Formula	Space group	Theory	Reflectivity (450 nm) [%]	Reflectivity (550 nm) [%]	Reflectivity (633 nm) [%]	Reflectivity (650 nm) [%]
Sn2IrBaGe	I4mm, #107	r²SCAN	48	50	54	55
Pt2PdCa5	I4/mcm, #140	r²SCAN	45	49	57	57
Ga11Zn	P6/mmm, #191	r²SCAN	94	94	94	94
ZnTiSb	P4/nmm, #129	r²SCAN	47	45	49	49
SnAmCrEuO6	F-43m, #216	r²SCAN+U	17	16	15	14
Bi2La4AsN2	C2/m, #12	r²SCAN+rVV10	33	30	27	26
ZnAg2MgBa	Imm2, #44	r²SCAN	61	69	70	71
Cu4Sc	I4/m, #87	r²SCAN	52	59	62	63
SrZn2Si2	I4/mmm	r²SCAN	53	49	52	52
Cu2PdLa8	C2/m, #12	r²SCAN	58	68	67	67
Sc3ON2	Immm, #71	r²SCAN	8	3	64	69
PdCa2Ge2	C2/m, #12	r²SCAN	45	42	39	39
Au4GaGe	P4/mmm	r²SCAN	55	74	85	85
ZnIrY2	P21/m, #11	r²SCAN	47	47	53	54
Al4Zn2Sr	Cmmm, #65	r²SCAN	71	70	71	71
AlAu2Ca8	C2/m, #12	r²SCAN	60	64	65	66